Calculated properties

A (0001) slab of Rh-Co compound Rh2Co (around 13 Å thick, {111} surface in the parent cubic setting, substitutional Ru on the outermost Rh sites) was studied in PBEsol, where its avg. NN distance rNN equals 2.541 Å, its thickness between the outermost atoms equals 10.33 Å and its nearest-neighbour separation between a substitutional atom and the host film equals 2.615 Å.
Within HSE12, zinc(II) selenide (space group C222, orthorhombic) is found to have a median photon energy of the optical transitions of 5.924 eV.
A neutral calcium monovacancy in Ca-La-Y-Ru compound CaLaY2Ru (space group P4/mmm, tetragonal) (30 atoms per supercell) was studied in HSE06, where its electronic DOS in a window of about ±0.4 eV centered on the Fermi energy equals 0.765 states/eV per atom.
Within r²SCAN, a neutral W vacancy in V2W (space group Fd-3m) (24-atom cell) is found to have a mean radial shift ⟨Δr⟩ of the defect's first neighbours (negative if inward) of -0.017 Å and a maximum host-atom displacement Δr_max of 0.087 Å.